Calculated properties

1. adsorbed CH$_2$CH on Ru(0001) with preadsorbed CH at 9.8 per nm², surface cell area 1.02 nm²: rev-vdW-DF2 nearest-neighbour C_ads–Ru_surf distance 2.04 angstrom, nearest-neighbour H_ads–Ru_surf distance 1.91 angstrom, longest C-H bond length in the adsorbate 1.18 angstrom, adsorbate C–C bond length 1.41 angstrom